Computed values

low-quartz SiO2(0001) with 9.7 geminal silanols per nm², reaction O-H* + InMe3 → O-InMe2* + CH4 (first ligand exchange), A = 1.44 nm² per surface cell; transition-state theory on ωB97M-V//r2SCAN+rVV10 with a CCSD(T) cluster correction (remark: r2SCAN+rVV10 missed its lab check on barriers); log10 of the rate constant of crossing the barrier in s⁻¹ (from the adsorbed state, 300 °C) 7.0; log10 of the rate constant of crossing the barrier in s⁻¹ (from the adsorbed state, 400 °C) 7.8